First-principles data

Calculations on the fcc Al(111)/TaN(111)/fcc Al(111) junction with 7 atomic layers of N-terminated rock-salt TaN (bottom-to-top order, 16:13:16 commensurate interface supercell (surface cells per layer), max. strain 0.5%, layer-to-layer twist of close-packed rows 14°, then 14°, top and bottom electrodes aligned) with RPBE (remark: the same calculation in r2SCAN missed its lab check; an idealized interface; a layer is distorted or partly rebuilt; this functional has a lower form; counted to the lower form of the bare face) yield a W_a(TaN on bottom Al) of 0.98 J m⁻².
Calculations on the B20 CoSi(001) / 4 atomic planes of hcp Ru(0001) / B20 CoSi(001) junction (stack listed bottom to top, 5:15:5 surface unit cells, maximum strain 1.7%, twist between close-packed rows of successive crystals 3° then 3°) with RPBE (remark: the same calculation in r2SCAN missed its lab check; an idealized interface) yield a work of adhesion (between the lower CoSi and the Ru) of 3.05 J/m².
Calculations on the Al-terminated θ-CuAl2(110) / 3 atomic planes of N-terminated rock-salt TiN(111) / Al-terminated θ-CuAl2(110) junction (stack listed bottom to top, 7:19:7 surface unit cells, maximum strain 1.8%, twist between close-packed rows of successive crystals 10° then 10°) with DFT (r2SCAN) (remark: this method missed its lab check; an idealized interface; a layer is distorted or partly rebuilt; a lower structure may exist) yield a work of adhesion at the upper TiN/CuAl2 interface of 1.75 J m⁻².